DFT results

With DFT (PBEsol), we obtain for Ag5 Cu1 [Pmmm, #47] a lowest optical phonon at the zone centre (negative if imaginary) of 51.38 cm⁻¹, an electron-phonon coupling constant λ of 0.142 and an electrons' mean free path at 300 K of 42.20 nm.
With r2SCAN meta-GGA, we obtain for CdSiP2 [I-42d] (+1.2% uniaxial strain along [110]) a lowest optical phonon at the zone centre (negative if imaginary) of 69.33 cm⁻¹, a mean electronic relative permittivity of 9.621 and a long-wavelength refractive index (mean over directions) of 3.102. When unstrained CdSiP2 (I-42d) is measured, the refractive index is 3.379 (at 632.8 nm, along c, 300 K).
With DFT (PBEsol), we obtain for Hf2SnN MAX phase [P63/mmc, #194] a lowest optical phonon at the zone centre (negative if imaginary) of 53.34 cm⁻¹, a resistivity from phonons at 300 K (in the basal plane) of 11.76 μΩ cm, a resistivity from phonons at 300 K (along c) of 37.02 μΩ cm, an electron-phonon coupling constant λ of 0.427 and an electrons' mean free path at 300 K of 8.283 nm.
Calculations on Mg1 N1 S1 Sc1 [P4/mmm, #123] with PET-OMat-S+D3(BJ) (machine-learned potential) yield a lowest optical phonon at the zone centre (negative if imaginary) of -196.9 cm⁻¹.